{"compound": "CGe₅SiSn", "space_group": "Cm", "method": "HISS", "energy of mixing from SnSi6C and SnGe6C in the Cm structure [meV/atom]": 14.97}